DFT results

Q: What does DFT (PBE) give for BaTiO3 (space group Pm-3m) (on the lattice of BaTaO3)?
A: The bulk modulus is 117 GPa.
When unstrained BaTiO3 (cubic perovskite, Pm-3m) is measured, the bulk modulus is 200 GPa.

Task: estimate the DFT (PBEsol) result for B2 LiPd ((001) biaxial strain, ε = -1%) (remark: without LO-TO splitting).
Answer: highest zone-center phonon 406 cm⁻¹

Q: What does SevenNet-l3i5 (machine-learned potential) give for rhombohedral GaInO3 (space group No. 161) (uniaxial strain ∥ [11-20]: +1.6%)?
A: The energy relative to the unstrained cell is 1.837 meV/atom and the uniaxial stress, positive in tension is 3.229 GPa.

Task: estimate the PBE+D3(BJ) result for monoclinic BiSbSTe2 (space group No. 8) ((100) biaxial strain, ε = +0.8%).
Answer: longest distance from S to its first shell of neighbours 3.044 Å and strain normal to the (100) plane -0.873 %

Q: What does LAK give for trigonal HgS (space group No. 152) (under 2 GPa pressure)?
A: The density of states within about 0.2 eV of the Fermi level is 0.249 states/eV per atom.

Q: What does EAM (force field) give for rhombohedral Ti2Al3 (space group No. 166)?
A: The shear modulus (Hill average) is 20.93 GPa, the Young's modulus (Hill average) is 57.03 GPa, the elastic constant C11 is 105.9 GPa, the elastic constant C12 is 59.19 GPa, the elastic constant C13 is 46.96 GPa and the elastic constant C33 is 103.7 GPa.

Task: estimate the PET-OMat-S (machine-learned potential) result for Al3SbAs2 (space group Imm2).
Answer: elastic Debye temperature 342.6 K

Task: estimate the DFT-LDA result for wurtzite InN (space group No. 186) ((10-10) biaxial strain, ε = -2.25%).
Answer: lowest optical phonon at the zone centre (negative if imaginary) 81.26 cm⁻¹

Q: What does PBEsol+D3(BJ) give for tetragonal AlGa2As2Sb (space group No. 119) ((001) biaxial strain, ε = +1%)?
A: The energy relative to the unstrained cell is 1.525 meV/atom and the mean in-plane stress, positive in tension is 0.980 GPa.

Task: estimate the DFT (PBE) result for Hf2ZrWC4 (space group C2/m) (-0.5% biaxial strain in the (100) plane).
Answer: volume 12 Å³ per atom

Task: estimate the DFT (PBEsol) result for orthorhombic Ge3Si7 (space group No. 44) ((001) biaxial strain, ε = -0.8%).
Answer: calculated band gap 0.3 eV
In experiments on Si0.7Ge0.3 (alloy, amorphous), the optical gap is 1.5 eV (film, hydrogenated (a-SiGe:H), Tauc plot).

Task: estimate the PBE+D4 result for a freestanding sheet of GaSe (biaxial in-plane strain ε = +1.6%).
Answer: lowest optical phonon at the zone centre (negative if imaginary) 53.96 cm⁻¹

Task: estimate the DFT (PBE) result for orthorhombic CeLa3O4 (space group No. 38) (under 15 GPa pressure).
Answer: density of states at the Fermi level 0.219 states/eV per atom, spin polarisation near the Fermi level 67.83 % and largest spin moment on one atom 0.852 μB

Q: What does DFT (PBEsol) give for hexagonal TiIr6Si2 (space group No. 174) (under 9 GPa pressure)?
A: The lattice constant a is 6.281 Å, the lattice constant c is 3.624 Å, the density is 16.86 g/cm³, the mean distance to the nearest neighbour is 2.419 Å and the mean distance from the Ir site to its first shell of neighbours is 2.649 Å.

Task: estimate the PET-OMat-S (machine-learned potential) result for rhombohedral Al4NPSb2 (space group No. 160) (under 0.5 GPa pressure).
Answer: volume 22 Å³ per atom

Q: What does PBE+D3(BJ) give for orthorhombic LaSbN2Cl2 (space group No. 25) (remark: doubtful: the average over energy may be far from the value at the Fermi level itself, and can even change the other way)?
A: The density of states within about 0.2 eV of the Fermi level is 0.233 states/eV per atom.

Task: estimate the MACE-MPA-0 (machine-learned potential) result for tetragonal Al2YLaO6 (space group No. 123) (remark: without LO-TO splitting).
Answer: highest zone-center phonon 738 cm⁻¹

Q: What does WC give for orthorhombic WHfO5 (space group No. 31)?
A: The electron effective mass is 0.80 electron masses.

Q: What does PET-MAD-S 1.6 (machine-learned potential) give for monoclinic Sn2CGe (space group No. 8)?
A: The shear modulus (Hill average) is 42.86 GPa, the Young's modulus (Hill average) is 109.0 GPa, the Poisson's ratio (Hill average) is 0.272, the Vickers hardness (empirical estimate) is 6.472 GPa, the longitudinal speed of sound in a polycrystal is 4.700 km/s and the transverse speed of sound in a polycrystal is 2.631 km/s.

Q: What does DFT (PBEsol) give for tetragonal TiZrHf2O8 (space group No. 82) ((100) biaxial strain, ε = -2.4%) (remark: doubtful)?
A: The electron effective mass is 2.74 electron masses.

Task: estimate the DFT (r2SCAN) result for PbVO3 (space group P4mm) (+1.5% biaxial strain in the (001) plane).
Answer: strain normal to the (001) plane -3.134 %

Task: estimate the DFT (PBEsol) result for anti-CdCl2-type Cs2O ((0001) biaxial strain, ε = -1.2%).
Answer: lowest optical phonon at the zone centre (negative if imaginary) 49.67 cm⁻¹, mean electronic relative permittivity 4.659 and long-wavelength refractive index (mean over directions) 2.159

Task: estimate the DFT (PBEsol) result for trigonal CoFeMn (space group No. 156) (uniaxial strain ∥ [11-20]: +0.8%).
Answer: density of states within about 0.2 eV of the Fermi level 1.366 states/eV per atom, mean Fermi velocity 2.906 10⁵ m/s, spin polarisation near the Fermi level -3.01 %, largest spin moment on one atom 0.723 μB, energy relative to the unstrained cell 0.899 meV/atom and uniaxial stress, positive in tension 3.471 GPa

Task: estimate the revPBE result for tetragonal Al3NiLa (space group No. 107).
Answer: volume 20 Å³ per atom

Task: estimate the DFT-LDA result for 4H-SiC ((0001) biaxial strain, ε = +2.25%).
Answer: strain normal to the (0001) plane -0.450 %

Q: What does DFT (PBE) give for rhombohedral ZrMg2GeO6 (space group No. 146)?
A: The lowest optical phonon at the zone centre (negative if imaginary) is 196.7 cm⁻¹, the mean electronic relative permittivity is 4.054, the long-wavelength refractive index (mean over directions) is 2.014 and the birefringence (extraordinary less ordinary index) is 0.030.

Q: What does DFT (PBEsol) give for monoclinic HfO2?
A: The electron effective mass is 1.29 electron masses.

Task: estimate the rSCAN result for NbWIr6 (space group P-6m2) (-2% uniaxial strain along [0001]).
Answer: density of states within about 0.2 eV of the Fermi level 0.408 states/eV per atom

Task: estimate the rev-vdW-DF2 result for orthorhombic PdRbCsIBr5 (space group No. 44).
Answer: formation energy -1.3 eV per atom

Task: estimate the DFT (r2SCAN) result for a freestanding sheet of SnTiSSe3 (uniaxially strained by +1% along a shortest lattice vector).
Answer: density of states within about 0.2 eV of the Fermi level 0.179 states/eV per atom, energy relative to the unstrained cell 0.422 meV/atom and uniaxial stress, positive in tension 0.528 N/m

Task: estimate the PBE0@PBE result for orthorhombic Cs4HFCl2 (space group No. 65).
Answer: calculated smallest direct gap 5.363 eV

Task: estimate the RPBE result for YAlO3 (space group Cm) (remark: doubtful: it includes the strain energy of another functional's geometry).
Answer: formation energy -2.8 eV per atom
When YAlO3 (perovskite, Pnma) is measured, the formation enthalpy is -3.7589 eV/atom (298 K).